Computed values

HSE06 predicts that the (10-10) surface of Fe2Co3Ge (P-3m1) (10.3 Å film) has a magnetic moment of 1.9 μB/atom.
LDA (VWN) predicts that a thin film exposing the (0001) face of Li (about 15 Å thick, with manganese in place of the outermost lithium) has a magnetic moment of 1.4 μB/atom.
optB86b-vdW predicts that a (11-20) slab of PdCo2NiGe2 (P3m1) (6.0-Å-thick slab) has a magnetic moment of 0.2 μB/atom.
PBEsol gives FeCo4Ni7 (P-1) a magnetic moment of 1.1 μB/atom.
PBEsol predicts that the (0001) surface of Fe2Ni7 (P-31m) (12.0 Å film) has a magnetic moment of 1.1 μB/atom.
r2SCAN gives EuIr2 (Fd-3m) a magnetic moment of 2.0 μB/atom.
HSE12s gives a (1 0 0) slab of MnNi2Zn (I4/mmm) (7.5-Å-thick slab) a magnetic moment of 1.5 μB/atom.
LDA predicts that VAu2 (Cmcm) has a magnetic moment of 0.5 μB/atom.